Relaxed structures from a DFT study of SiH3SiH2SiH2 adsorbed on Ru/Si-terminated CsCl-type RuSi(110) precovered with 7.2 Cl per nm²

They can include metastable forms and reference structures, such as a clean host or a free molecule. Learned potentials proposed many of the starting structures, and made any amorphous part.

A slab (Cl7H7Ru32Si35), relaxed in rev-vdW-DF2 with the first 32 atoms held:
81
Lattice="10.1525 0 0 -3.3842 9.5719 0 0 0 25" pbc="T T F"
Ru 0.846 1.196 6
Si 3.384 1.196 6
Ru 5.922 1.196 6
Si 8.46 1.196 6
Si 0 3.59 6
Ru 2.538 3.59 6
Si 5.076 3.59 6
Ru 7.614 3.59 6
Ru -0.846 5.982 6
Si 1.692 5.982 6
Ru 4.23 5.982 6
Si 6.768 5.982 6
Si -1.692 8.375 6
Ru 0.846 8.375 6
Si 3.384 8.375 6
Ru 5.922 8.375 6
Si 0 0 8.072
Ru 2.538 0 8.072
Si 5.076 0 8.072
Ru 7.614 0 8.072
Ru -0.846 2.393 8.072
Si 1.692 2.393 8.072
Ru 4.23 2.393 8.072
Si 6.768 2.393 8.072
Si -1.692 4.786 8.072
Ru 0.846 4.786 8.072
Si 3.384 4.786 8.072
Ru 5.922 4.786 8.072
Ru -2.538 7.179 8.072
Si 0 7.179 8.072
Ru 2.538 7.179 8.072
Si 5.076 7.179 8.072
Ru 0.86 8.383 10.042
Ru 0.832 1.215 10.065
Si 3.384 1.183 10.13
Ru 5.982 1.172 10.093
Si 0.013 3.593 10.142
Ru 2.498 3.605 10.062
Ru -0.85 5.959 10.108
Ru 4.241 5.986 10.087
Ru 5.933 8.338 10.088
Si 8.519 1.131 10.197
Si 5.014 3.623 10.194
Ru 7.551 3.603 10.2
Si 1.701 5.995 10.238
Si 6.73 5.973 10.217
Si -1.683 8.402 10.219
Si 3.384 8.375 10.186
Ru 4.218 2.372 12.039
Ru 2.536 0.057 12.117
Si 6.846 2.276 12.148
Si 1.717 2.403 12.113
Si -1.668 4.871 12.102
Si 5.012 7.189 12.127
Ru -0.785 2.403 12.231
Ru 2.446 7.248 12.162
Si 1.71 9.53 12.248
Ru 4.314 9.561 12.228
Ru 0.91 4.779 12.313
Ru -2.497 7.19 12.262
Ru 5.751 4.898 12.396
Si -0.022 7.184 12.833
Si 0.147 0.14 12.934
Si 3.342 4.812 13.284
H 8.946 2.346 13.878
H -2.443 7.402 13.938
H 0.968 4.951 13.972
Cl 6.238 3.125 14.088
Cl 4.117 0.651 14.161
Si -0.317 3.762 14.304
Si 6.668 6.118 14.331
Cl 3.089 6.721 14.484
Cl 7.436 0.178 14.591
Cl 0.538 0.207 15.021
Cl -0.032 7.306 14.97
Cl 3.264 3.698 15.126
H 5.775 6.951 15.193
H 0.576 3.076 15.283
Si 8.187 4.843 15.666
H 7.509 3.73 16.402
H -1.316 5.672 16.721

A slab (Cl7H7Ru32Si35), relaxed in rev-vdW-DF2 with the first 32 atoms held:
81
Lattice="10.1525 0 0 -3.3842 9.5719 0 0 0 25" pbc="T T F"
Ru 0.846 1.196 6
Si 3.384 1.196 6
Ru 5.922 1.196 6
Si 8.46 1.196 6
Si 0 3.59 6
Ru 2.538 3.59 6
Si 5.076 3.59 6
Ru 7.614 3.59 6
Ru -0.846 5.982 6
Si 1.692 5.982 6
Ru 4.23 5.982 6
Si 6.768 5.982 6
Si -1.692 8.375 6
Ru 0.846 8.375 6
Si 3.384 8.375 6
Ru 5.922 8.375 6
Si 0 0 8.072
Ru 2.538 0 8.072
Si 5.076 0 8.072
Ru 7.614 0 8.072
Ru -0.846 2.393 8.072
Si 1.692 2.393 8.072
Ru 4.23 2.393 8.072
Si 6.768 2.393 8.072
Si -1.692 4.786 8.072
Ru 0.846 4.786 8.072
Si 3.384 4.786 8.072
Ru 5.922 4.786 8.072
Ru -2.538 7.179 8.072
Si 0 7.179 8.072
Ru 2.538 7.179 8.072
Si 5.076 7.179 8.072
Ru 0.834 8.366 10.021
Ru 0.859 1.223 10.081
Ru 5.946 1.211 10.058
Ru 2.484 3.63 10.076
Si 5.042 3.61 10.12
Ru -0.874 5.964 10.094
Ru 4.26 5.985 10.093
Ru 5.966 8.338 10.085
Si 3.342 8.373 10.145
Si 8.521 1.123 10.178
Si 3.423 1.201 10.179
Si 0.008 3.582 10.153
Ru 7.615 3.558 10.176
Si 1.679 6 10.219
Si 6.773 5.99 10.17
Si -1.642 8.433 10.241
Si 6.893 2.213 12.136
Ru 4.235 2.579 12.065
Si -1.692 4.876 12.087
Ru 2.487 7.233 12.135
Ru 4.174 9.499 12.108
Ru 2.697 0.057 12.171
Si 5.119 7.153 12.18
Ru -0.766 2.318 12.258
Si 1.732 2.384 12.267
Ru 0.773 4.797 12.293
Ru 5.961 4.921 12.279
Ru -2.494 7.305 12.283
Si 5.083 0.033 12.702
Si 3.304 4.857 12.761
Si 10.1 0.013 12.869
Si 0.077 7.271 12.912
H 8.935 2.31 13.886
Cl 5.918 3.128 14
H 0.939 4.937 13.951
H -2.346 7.389 13.967
Cl 3.984 7.837 14.087
Cl 2.477 1.455 14.266
Si -0.22 3.673 14.308
Si 6.86 6.001 14.291
Cl 5.329 0.322 14.82
Cl 3.359 4.796 14.918
Cl 0.1 7.273 15.049
Cl 6.527 9.554 15.008
H 5.906 6.637 15.242
H 0.71 3.006 15.259
Si 8.292 4.694 15.637
H 7.507 3.572 16.246
H -1.287 5.479 16.767

A slab (Cl7H7Ru32Si35), relaxed in rev-vdW-DF2 with the first 32 atoms held:
81
Lattice="10.1525 0 0 -3.3842 9.5719 0 0 0 25" pbc="T T F"
Ru 0.846 1.196 6
Si 3.384 1.196 6
Ru 5.922 1.196 6
Si 8.46 1.196 6
Si 0 3.59 6
Ru 2.538 3.59 6
Si 5.076 3.59 6
Ru 7.614 3.59 6
Ru -0.846 5.982 6
Si 1.692 5.982 6
Ru 4.23 5.982 6
Si 6.768 5.982 6
Si -1.692 8.375 6
Ru 0.846 8.375 6
Si 3.384 8.375 6
Ru 5.922 8.375 6
Si 0 0 8.072
Ru 2.538 0 8.072
Si 5.076 0 8.072
Ru 7.614 0 8.072
Ru -0.846 2.393 8.072
Si 1.692 2.393 8.072
Ru 4.23 2.393 8.072
Si 6.768 2.393 8.072
Si -1.692 4.786 8.072
Ru 0.846 4.786 8.072
Si 3.384 4.786 8.072
Ru 5.922 4.786 8.072
Ru -2.538 7.179 8.072
Si 0 7.179 8.072
Ru 2.538 7.179 8.072
Si 5.076 7.179 8.072
Ru 0.869 1.201 10.063
Si 3.4 1.189 10.139
Ru 5.972 1.176 10.139
Si -0.008 3.587 10.148
Ru 2.463 3.636 10.074
Ru -0.882 5.991 10.103
Ru 4.233 5.986 10.073
Ru 5.922 8.345 10.068
Ru 0.895 8.367 10.065
Si 8.546 1.121 10.194
Si 5.014 3.614 10.159
Ru 7.59 3.587 10.188
Si 1.679 5.993 10.234
Si 6.731 5.993 10.183
Si -1.674 8.412 10.227
Si 3.399 8.357 10.198
Ru 4.155 2.483 12.037
Ru 2.638 0.022 12.13
Si 6.956 2.24 12.109
Si 1.744 2.379 12.115
Si 8.402 4.944 12.098
Si 5.013 7.159 12.147
Ru -0.708 2.332 12.227
Ru 2.555 7.116 12.226
Ru 4.326 9.544 12.235
Ru 0.724 4.856 12.312
Ru 5.86 4.898 12.307
Ru 7.539 7.298 12.263
Si 1.781 9.455 12.259
Si -0.133 7.154 12.869
Si 0.25 0.173 12.99
Si 3.258 4.633 12.952
H 8.964 2.36 13.87
H 0.97 4.994 13.945
Cl 6.149 3.051 13.959
H -2.565 7.406 13.957
Cl 4.194 0.542 14.174
Si -0.353 3.785 14.297
Si 6.584 6.098 14.317
Cl 7.562 0.323 14.592
Cl 2.785 7.11 14.567
Cl 3.33 4.05 15.011
Cl -0.253 7.27 14.999
Cl 0.632 0.26 15.069
H 5.589 6.858 15.14
H 0.577 3.173 15.294
Si 8.087 4.792 15.643
H 7.367 3.65 16.291
H -1.467 5.57 16.765

A slab (Cl7H7Ru32Si35), relaxed in rev-vdW-DF2 with the first 32 atoms held:
81
Lattice="10.1525 0 0 -3.3842 9.5719 0 0 0 25" pbc="T T F"
Ru 0.846 1.196 6
Si 3.384 1.196 6
Ru 5.922 1.196 6
Si 8.46 1.196 6
Si 0 3.59 6
Ru 2.538 3.59 6
Si 5.076 3.59 6
Ru 7.614 3.59 6
Ru -0.846 5.982 6
Si 1.692 5.982 6
Ru 4.23 5.982 6
Si 6.768 5.982 6
Si -1.692 8.375 6
Ru 0.846 8.375 6
Si 3.384 8.375 6
Ru 5.922 8.375 6
Si 0 0 8.072
Ru 2.538 0 8.072
Si 5.076 0 8.072
Ru 7.614 0 8.072
Ru -0.846 2.393 8.072
Si 1.692 2.393 8.072
Ru 4.23 2.393 8.072
Si 6.768 2.393 8.072
Si -1.692 4.786 8.072
Ru 0.846 4.786 8.072
Si 3.384 4.786 8.072
Ru 5.922 4.786 8.072
Ru -2.538 7.179 8.072
Si 0 7.179 8.072
Ru 2.538 7.179 8.072
Si 5.076 7.179 8.072
Ru 2.511 3.567 10.049
Ru 4.232 5.999 10.025
Ru 5.968 1.166 10.075
Ru 7.593 3.585 10.056
Ru -0.86 6.01 10.07
Ru 0.836 8.372 10.095
Ru 5.957 8.382 10.103
Ru 0.876 1.199 10.214
Si 3.44 1.191 10.166
Si 8.459 1.198 10.155
Si -0.05 3.647 10.186
Si 5.019 3.627 10.203
Si 6.733 5.942 10.222
Si 1.746 5.951 10.205
Si 3.38 8.341 10.233
Si -1.669 8.372 10.195
Ru 4.202 2.361 12.106
Si 6.716 2.431 12.058
Si 0.032 7.163 12.077
Si 6.746 9.458 12.093
Si 1.652 2.532 12.156
Ru 9.165 2.481 12.22
Ru 0.865 4.769 12.155
Ru 5.806 4.826 12.181
Ru 2.589 7.128 12.194
Ru 7.649 7.053 12.277
Ru -0.774 9.474 12.34
Ru 4.254 9.531 12.276
Si 3.359 4.75 12.83
Si 5.053 7.145 12.868
Si 8.396 4.712 12.954
Si 1.681 9.426 13.005
H -0.536 2.427 13.867
H 4.03 9.491 13.934
H 7.596 6.865 13.963
Cl 2.095 1.591 14.131
Si 8.698 1.069 14.296
Si -1.707 8.294 14.327
Cl 6.797 4.372 14.514
Cl -0.096 4.997 14.511
Cl 1.94 7.769 14.548
Cl 5.12 1.443 14.561
Cl 3.254 4.493 14.935
Cl 5.1 7.169 15.001
H -0.724 7.628 15.231
H 7.782 1.759 15.253
Si -3.229 9.548 15.678
H 0.873 1.068 16.413
H 6.29 8.745 16.764

A slab (Cl7H7Ru32Si35), relaxed in rev-vdW-DF2 with the first 32 atoms held:
81
Lattice="10.1525 0 0 -3.3842 9.5719 0 0 0 25" pbc="T T F"
Ru 0.846 1.196 6
Si 3.384 1.196 6
Ru 5.922 1.196 6
Si 8.46 1.196 6
Si 0 3.59 6
Ru 2.538 3.59 6
Si 5.076 3.59 6
Ru 7.614 3.59 6
Ru -0.846 5.982 6
Si 1.692 5.982 6
Ru 4.23 5.982 6
Si 6.768 5.982 6
Si -1.692 8.375 6
Ru 0.846 8.375 6
Si 3.384 8.375 6
Ru 5.922 8.375 6
Si 0 0 8.072
Ru 2.538 0 8.072
Si 5.076 0 8.072
Ru 7.614 0 8.072
Ru -0.846 2.393 8.072
Si 1.692 2.393 8.072
Ru 4.23 2.393 8.072
Si 6.768 2.393 8.072
Si -1.692 4.786 8.072
Ru 0.846 4.786 8.072
Si 3.384 4.786 8.072
Ru 5.922 4.786 8.072
Ru -2.538 7.179 8.072
Si 0 7.179 8.072
Ru 2.538 7.179 8.072
Si 5.076 7.179 8.072
Ru 2.542 3.585 10.035
Ru 4.251 5.996 10.045
Ru 0.841 8.384 10.024
Ru 0.809 1.175 10.063
Ru 5.914 1.211 10.108
Ru 7.658 3.564 10.147
Si 6.778 5.94 10.148
Ru -0.81 5.959 10.084
Si -1.679 8.366 10.144
Si 3.362 8.394 10.103
Si 3.337 1.204 10.219
Si 8.472 1.213 10.201
Si 0.1 3.622 10.239
Si 4.99 3.598 10.23
Si 1.744 5.996 10.204
Ru 5.856 8.401 10.15
Ru -2.521 7.142 12.044
Si 6.614 2.421 12.117
Ru 5.87 4.797 12.14
Si 5.095 7.063 12.117
Ru 2.568 7.39 12.082
Ru -0.822 9.444 12.108
Si 0.052 0.086 12.188
Ru 4.079 2.361 12.214
Si -1.674 4.772 12.248
Ru 1.022 4.884 12.204
Ru 7.59 0.192 12.274
Ru -0.675 2.441 12.26
Si 0.034 7.168 12.315
Si 5.057 0.078 12.446
Si 3.437 4.687 12.92
Si 1.694 2.572 12.987
H -0.796 2.696 13.945
Cl 4.288 7.986 14.093
Si 8.024 1.657 14.16
Cl -2.37 8.819 14.188
Cl 7.256 5.145 14.276
Cl 4.637 1.127 14.433
Cl 0.396 6.195 14.362
H 6.955 2.684 14.45
Cl 3.673 4.959 15.005
Cl 1.588 2.381 15.101
Si 8.323 0.959 16.402
H 6.245 7.592 16.611
H 6.921 0.553 16.743
H 8.581 2.278 17.068
H -2.32 9.37 17.19
Si 6.415 8.92 17.267
H 6.019 8.805 18.704

A slab (Cl7Ru32Si32), relaxed in rev-vdW-DF2 with the first 32 atoms held:
71
Lattice="10.1525 0 0 -3.3842 9.5719 0 0 0 25" pbc="T T F"
Ru 0.846 1.196 6
Si 3.384 1.196 6
Ru 5.922 1.196 6
Si 8.46 1.196 6
Si 0 3.59 6
Ru 2.538 3.59 6
Si 5.076 3.59 6
Ru 7.614 3.59 6
Ru -0.846 5.982 6
Si 1.692 5.982 6
Ru 4.23 5.982 6
Si 6.768 5.982 6
Si -1.692 8.375 6
Ru 0.846 8.375 6
Si 3.384 8.375 6
Ru 5.922 8.375 6
Si 0 0 8.072
Ru 2.538 0 8.072
Si 5.076 0 8.072
Ru 7.614 0 8.072
Ru -0.846 2.393 8.072
Si 1.692 2.393 8.072
Ru 4.23 2.393 8.072
Si 6.768 2.393 8.072
Si -1.692 4.786 8.072
Ru 0.846 4.786 8.072
Si 3.384 4.786 8.072
Ru 5.922 4.786 8.072
Ru -2.538 7.179 8.072
Si 0 7.179 8.072
Ru 2.538 7.179 8.072
Si 5.076 7.179 8.072
Ru 2.525 3.555 10.032
Ru 4.244 6.016 10.033
Ru 0.855 1.199 10.133
Ru 5.931 1.22 10.051
Ru 7.586 3.598 10.053
Ru -0.817 5.974 10.053
Ru 0.837 8.352 10.05
Ru 5.914 8.372 10.133
Si 3.436 1.182 10.214
Si 8.442 1.207 10.194
Si -0.021 3.601 10.194
Si 5.026 3.64 10.213
Si 1.742 5.932 10.213
Si 6.79 5.971 10.194
Si -1.673 8.365 10.194
Si 3.333 8.39 10.214
Si 0 0 12.097
Si 6.77 2.377 12.129
Ru 9.235 2.467 12.14
Ru -2.466 7.105 12.14
Si -0.001 7.195 12.129
Ru 7.5 0.008 12.162
Ru 4.208 2.454 12.152
Ru 0.908 4.702 12.154
Ru 5.862 4.87 12.153
Ru 2.56 7.119 12.152
Ru -0.731 9.564 12.161
Si 1.763 2.432 12.273
Si 5.006 7.138 12.273
Si -1.69 4.786 12.802
Si 3.386 4.788 12.884
Si 5.077 0.001 12.954
Cl 1.517 1.187 14.247
Cl 5.256 8.377 14.246
Cl 4.852 1.642 14.502
Cl -0.067 4.806 14.452
Cl 6.841 4.767 14.451
Cl 1.918 7.933 14.503
Cl 3.387 4.787 14.994
